Computed values

| formula | space group | method | result |
|---|---|---|---|
| Ru2CaB2 | #70 | r²SCAN | calculated E_g 0.00 eV |
| LiMnO5P | #15 | r²SCAN | calculated minimum direct band gap 1.81 eV |